| compound | space group | case | method | result |
|---|---|---|---|---|
| SrAlSiN3 | P21 | - | PET-OMAD-S (machine-learned potential) | energy of formation -1.39 eV/atom |
| Na2LiTlCl6 | Fm-3m | - | DFT (r2SCAN) | lowest optical phonon at the zone centre (negative if imaginary) -90.20 cm⁻¹; mean electronic relative permittivity 2.971; long-wavelength refractive index (mean over directions) 1.724; birefringence (extraordinary less ordinary index) 0.000 |
| tetragonal SiS2 | I-42d | +1.6% biaxial strain in the (110) plane, other dimensions held | GLLB-SC | computed smallest direct gap 5.608 eV |
| Sn2PtS3Se3 | Cm | at 3 GPa | r²SCAN+rVV10 | lowest optical phonon at the zone centre (negative if imaginary) 59.67 cm⁻¹ |
| SnCdHg3S5 | R3m | - | DFT (r2SCAN) | volume 27.3 Å³/atom |
| ZrScAg8 | P4/m | - | MACE-MPA-0 (machine-learned potential) | lowest optical phonon at the zone centre (negative if imaginary) 81.90 cm⁻¹ |
| RbScSe2 | P-3m1 | - | DFT-PBEsol | elastic Debye temperature 261.3 K |
| Zn2SiO4-III | Pnma | +1% biaxial strain in the (010) plane | DFT (r2SCAN) | longest distance from O to its first shell of neighbours 1.635 Å; strain normal to the (010) plane -0.950 % |
| CsRb2TlCl6 | R3 | - | SG4 | volume 37.5 Å³/atom |
| Pt6GaSb | Fm-3m | - | hybrid DFT (HSE06) | density of states within about 0.2 eV of the Fermi level 0.310 states/eV per atom |
| LaRhAs | I41md | - | rVV10 | density of states within about 0.2 eV of the Fermi level 0.580 states/eV per atom |
| AgInGa4Te4Se4 | P-42m | - | hybrid DFT (HSE06) | energy of formation -0.49 eV/atom |
| BiYO3 | R-3 | - | HSE06+D3(BJ) | energy of formation -2.45 eV/atom |
| V4SiSnC2 | P-6m2 | - | PET-MAD-S 1.6 (machine-learned potential) | bulk modulus 172 GPa |
| Ga2Se2S | Cm | -1.5% biaxial strain in the (100) plane | r²SCAN+D3(BJ) | lowest optical phonon at the zone centre (negative if imaginary) 36.30 cm⁻¹ |
| MgLuCu2 | Fm-3m | - | SevenNet-l3i5 (machine-learned potential) | bulk modulus 81 GPa |